When a substrate-free TiO2 film (tetragonal rutile, P42/mnm) with (100) orientation and 6 layers of cations (2×2 cell, 1 × (O → 2 Cl) on each face, 54 Å² cell) is calculated with r2SCAN+rVV10 (remark: not checked against measurements; these methods wrongly put other TiO2 phases below rutile), the excess energy over bulk rutile (P42/mnm) and free HCl and H2O at 0 K is 253.9 meV per cation.